Calculated properties

r2SCAN+rVV10 gives AlSnF5 (Immm, No. 71) a formation enthalpy of -3.2 eV atom⁻¹.
r2SCAN+U predicts that Sr2GdCu2TaO8 (I4/mcm, No. 140) has a modulus of rigidity (G) of 81 GPa and a Young's modulus E of 204 GPa.
isotropic Eliashberg theory in r2SCAN gives La3Al4Si6 (P-3m1) an isotropic Eliashberg Tc of 0.3 K.
r2SCAN gives Sr3As4O12 (Im-3m, No. 229) a bulk modulus B of 169 GPa.
r2SCAN gives Fe4Zn(01-15) surface (R-3m, No. 166) a surface energy per unit area of 2.2 J/m^2.
HSE06 predicts that NaLiGa2Si4O12 (C2, No. 5) has a calculated minimum direct band gap of 6.62 eV and a calculated band gap including spin-orbit coupling of 6.47 eV.
r2SCAN gives ZnGeAsP (I212121, No. 24) a mass density of 4.78 g/cc, a decomposition energy (negative if stable) of 7 meV/atom and an atomisation energy per atom of 3.15 eV atom⁻¹.
r2SCAN+rVV10 predicts that CdGaSbTe (Pca21) has a net magnetic moment μ of 0.0 μB/atom.
HSE06, on the structure from r2SCAN predicts that Rb3PtO4 (I4/mmm, No. 139) has an ε∞ of 3.98.
r2SCAN, from the optical spectrum predicts that Cu7Ge3 (C2/m) has a plasma frequency ωp of the free electrons of 7.12 eV.
r2SCAN gives Ba2OTe(001) surface (P4/nmm, No. 129) an ionisation energy of 4.1 eV.
Meep, on r2SCAN predicts that Zr4SiC3 (P63/mmc, No. 194) has a wire-grid extinction ratio (ER) at λ = 365 nm of 27.1 dB and a transmission of the wire grid at 365 nm of 65 %.